DFT results

Formula; Case; Theory; Closest Ru(ads)–Si(surf) contact [Å]; Shortest bond from adsorbate Ru to surface Ru [Å]; Intramolecular Ru–N bond length of the adsorbed species [Å]; Longest C–N bond in the adsorbed species [Å]; Intramolecular Ru–C bond length of the adsorbed species [Å]; d_C–C of the adsorbed species [Å]
Ru(Me-amd) adsorbed on Ru/Si-terminated CsCl-type RuSi(110); Me-amd: N,N'-dimethylacetamidinate; rev-vdW-DF2; 2.35; 2.45; 2.09; 1.44; 2.48; 1.50